Ir(CH2CHCH2)3 adsorbed on Ir(211) precovered with 7.7 NH per nm², 1.82 nm² cell | RPBE//rev-vdW-DF2 (remark: the same calculation in rev-vdW-DF2 missed its lab check on clean surfaces) | adsorption energy (negative values indicate binding) 1.72 eV | change in adsorption energy relative to the clean surface (positive = weaker binding) 4.58 eV
H2 adsorbed on the CH3-precovered Al-terminated Al3Ta(110) surface (8.6 CH3/nm²), 1.4 nm² cell | r2SCAN+rVV10//rev-vdW-DF2 (remark: the same calculation in rev-vdW-DF2 missed its lab check on clean surfaces; the layer has a lower arrangement that the search missed) | adsorption energy (negative values indicate binding) -0.05 eV | change in adsorption energy relative to the clean surface (positive = weaker binding) 0.01 eV
Rh(CH2CHCH2)3 adsorbed on NH-precovered Rh(211) with 7.9 NH per nm², 1.78 nm² cell | optB88-vdW//rev-vdW-DF2 (remark: the same calculation in rev-vdW-DF2 missed its lab check on clean surfaces; an adsorbed state may be short-lived) | adsorption energy (negative values indicate binding) -1.86 eV
CH3OH adsorbed on Ru(10-15) precovered with 8.9 O per nm², 1.35 nm² cell | r2SCAN+rVV10//rev-vdW-DF2 (remark: the same calculation in rev-vdW-DF2 missed its lab check on clean surfaces; the search may have missed a lower arrangement of the layer) | adsorption energy (negative values indicate binding) -1.30 eV | change in adsorption energy relative to the clean surface (positive = weaker binding) -0.11 eV
SiH2I2 adsorbed on Si-terminated IrSi(011) (axes b < a < c) with 7.6 Si per nm² adsorbed beforehand, 1.57 nm² cell | rev-vdW-DF2 (remark: this method missed its lab check on clean surfaces) | adsorption energy (negative values indicate binding) -0.61 eV
AsH3 adsorbed on fluorinated bixbyite Y2O3(111), with 3.1 bridging F per nm², coverage 0.52 per nm², intact | r2SCAN+rVV10 (remark: not checked against measurements) | E_ads (negative for stable adsorption) -0.51 eV
HCOOH adsorbed on CH2CHCH2-precovered Mo(321) with 2.7 CH2CHCH2 per nm², 1.11 nm² cell | r2SCAN+rVV10//rev-vdW-DF2 (remark: the same calculation in rev-vdW-DF2 missed its lab check on clean surfaces) | adsorption energy (negative values indicate binding) -1.88 eV | change in adsorption energy relative to the clean surface (positive = weaker binding) 0.17 eV
SF6 adsorbed on fluorinated bixbyite In2O3(111) with 3.4 bridging F per nm², coverage 0.56 per nm², intact | HSE06-D3//r2SCAN+rVV10 (remark: not checked against measurements) | E_ads (negative for stable adsorption) -0.40 eV
GaEt3 adsorbed on bare In0.5Ga0.5As(110), coverage 0.69 per nm², intact | r2SCAN+rVV10 (remark: this method missed its lab check; the alloy is an ordered stand-in) | E_ads (negative for stable adsorption) -1.36 eV